First-principles data

the reactant complex of the gas-phase reaction Al(CH3CH(CH3)O)(CH3)2 + cyclo[OSiH2OSiH2OSiH2OSiH2] → Al(OSiH2OSiH2OSiH2OSiH2OCH(CH3)2)(CH3)2, singlet; second reactant: a molecular model of a siloxane ring of four Si; surface modeled: silica | ωB97M-V//ωB97X-D3(BJ) (remark: not checked against measurements) | H(298 K) − ΣH(free reactants, 298 K): -75.9 kJ/mol
reactant complex of the gas-phase abstraction Al(CH3CH(CH3)O)(CH3)2 + CH3 → Al(CH3CH(CH2)O)(CH3)2 + CH4, doublet | PBE0-D3(BJ)//ωB97X-D3(BJ) (remark: not checked against measurements) | H(298 K) − ΣH(free reactants, 298 K): -27.5 kJ/mol
the reactant complex of the gas-phase oxidative addition Rh(CH2CHCH2)(CO) + SiH2Cl2 → RhH(CH2CHCH2)(SiHCl2)(CO), singlet | PW6B95-D3(BJ)//ωB97X-D3(BJ) (remark: not checked against measurements) | H(298 K) − ΣH(free reactants, 298 K): -101.6 kJ/mol
pre-reactive complex for gas-phase ligand exchange between RhCl(PF₃)₂ and Si₂H₆ to form RhH(PF₃)₂ and SiH₃SiH₂Cl, singlet | r²SCAN-D4//ωB97X-D3(BJ) (remark: not checked against measurements) | H(298 K) − ΣH(free reactants, 298 K): -95.8 kJ/mol
prereaction complex for HfI₄(g) + Si(NH₂)(OSiH₃)₃(g) → Hf(NH₂)I₃(g) + SiI(OSiH₃)₃(g), singlet; second reactant: a molecular model of an amino group on oxide; surface modeled: silicon oxynitride | ωB97M-V//ωB97X-D3(BJ) (remark: not checked against measurements) | H(298 K) − ΣH(free reactants, 298 K): -128.3 kJ/mol
the reactant complex of the gas-phase reaction WF6 + Si(NH2)4 → W(NH2)F5 + SiF(NH2)3, singlet; second reactant: a molecular model of an amino group; surface modeled: silicon nitride | PW6B95-D3(BJ)//ωB97X-D3(BJ) (remark: not checked against measurements) | H(298 K) − ΣH(free reactants, 298 K): -54.5 kJ/mol
prereaction complex for the addition MoO₂Br₂(g) + NH₃(g) → Mo(NH₂O)(OH)Br₂(g), singlet | ωB97M-V//ωB97X-D3(BJ) (remark: not checked against measurements) | H(298 K) − ΣH(free reactants, 298 K): -65.9 kJ/mol
gas-phase adduct of IrF₆ with CH₃OH preceding protonolysis to Ir(CH₃O)F₅ and HF, quartet | PW6B95-D3(BJ)//ωB97X-D3(BJ) (remark: not checked against measurements; strong spin-orbit coupling is left out) | H(298 K) − ΣH(free reactants, 298 K): -14.3 kJ/mol
product complex (PC) for the ligand exchange ZrF₄(g) + Al(CH₃)₃(g) → Zr(CH₃)F₃(g) + Al(CH₃)₂F(g), singlet | PW6B95-D3(BJ)//ωB97X-D3(BJ) (remark: not checked against measurements) | H(298 K) − ΣH(free reactants, 298 K): -129.6 kJ/mol
product complex (PC) for the ligand exchange AlF₃(g) + TiCl₄(g) → AlClF₂(g) + TiCl₃F(g), singlet | PBE0-D3(BJ)//ωB97X-D3(BJ) (remark: not checked against measurements) | H(298 K) − ΣH(free reactants, 298 K): -104.5 kJ/mol
intermediate of the gas-phase ligand exchange Cu(hfac)(vtms) + AlH3 → CuH(vtms) + AlH2(hfac), singlet, with both the old and the new bonds; hfac: hexafluoroacetylacetonate, vtms: vinyltrimethylsilane, SiC5H12 | r²SCAN-D4//ωB97X-D3(BJ) (remark: not checked against measurements) | H(298 K) − ΣH(free reactants, 298 K): -144.1 kJ/mol
the reactant complex of the gas-phase reaction Al(CH3CH(CH3)O)(CH3)2 + HOSiH2OSiH2OH → Al(OSiH2OSiH2OH)(CH3)2 + CH3CH(CH3)OH, singlet; second reactant: a molecular model of a pair of neighbouring silanols; surface modeled: silica | ωB97M-V//ωB97X-D3(BJ) (remark: not checked against measurements) | H(298 K) − ΣH(free reactants, 298 K): -113.7 kJ/mol
product complex (PC) for the ligand exchange SiF₄(g) + AlH(CH₃)₂(g) → SiHF₃(g) + Al(CH₃)₂F(g), singlet | r²SCAN-D4//ωB97X-D3(BJ) (remark: not checked against measurements) | H(298 K) − ΣH(free reactants, 298 K): -93.2 kJ/mol
intermediate of the gas-phase ligand exchange Rh(hfac)(CO)2 + AlH3 → RhH(CO)2 + AlH2(hfac), singlet, with both the old and the new bonds; hfac: hexafluoroacetylacetonate | r²SCAN-D4//ωB97X-D3(BJ) (remark: not checked against measurements) | H(298 K) − ΣH(free reactants, 298 K): -134.1 kJ/mol
product complex (PC) for the ligand exchange MoOCl₄(g) + Zn(C₂H₅)₂(g) → MoO(C₂H₅)Cl₃(g) + Zn(C₂H₅)Cl(g), singlet | PW6B95-D3(BJ)//ωB97X-D3(BJ) (ωB97X-V for some structures) (remark: not checked against measurements) | H(298 K) − ΣH(free reactants, 298 K): -164.0 kJ/mol
post-reaction complex in the gas-phase reaction of CH₃CH₂SH with Si(OCH₃)(OSiH₃)₃ to give CH₃OH and Si(OSiH₃)₃(SCH₂CH₃), singlet; second reactant: a molecular model of a methoxy group; surface modeled: silica | r²SCAN-D4//ωB97X-D3(BJ) (remark: not checked against measurements) | H(298 K) − ΣH(free reactants, 298 K): 27.4 kJ/mol